DFT results

β-Si3N4(0001) substrate with reactive-site densities of 6.0 NH2/nm² and 6.0 NH/nm², reaction Cr(CO)6 → Cr(CO)5* + CO (neutral ligand's displacement), surface supercell of 1.50 nm² by transition-state theory on RPBE//r²SCAN+rVV10 (remark: not checked against measurements) => log10 of the reaction rate per free site in s⁻¹ from the gas at 1 Torr and 100 °C -26.3, log10 of the reaction rate per free site in s⁻¹ from the gas at 1 Torr and 200 °C -20.4, log10 of the reaction rate per free site in s⁻¹ from the gas at 1 Torr and 300 °C -16.5, log10 of the reaction rate per free site in s⁻¹ from the gas at 1 Torr and 400 °C -13.8
hydroxylated α-Al2O3(0001) (15.3 bridging OH/nm²), band of the twist of CH2 bonded to two C (mixed with the wag of CH2 bonded to two C; C-C stretch of CH2 bonded to two C; the higher in wavenumber of 2 such; 2 modes per cell) at the reacting site after the step Ru(chd)(CO)3 → Ru(chd)(CO)2* + CO (chd = 1,3-cyclohexadiene), simulation cell of 1.4 nm² by r²SCAN+rVV10 (remark: such values missed their lab check in r2SCAN+rVV10; the product may have lower forms) => harmonic frequency ω of the band's lowest-frequency mode 1260 cm-1, harmonic wave number of the uppermost mode in the band 1272 cm-1